When tetragonal Au3 Mg4 Sr2 Zn1 (space group P-4m2) is calculated with r2SCAN, the worst-axis resistivity scaling figure of merit ρ<sub>0</sub> × λ is 25.2 ×10⁻¹⁶ Ω m².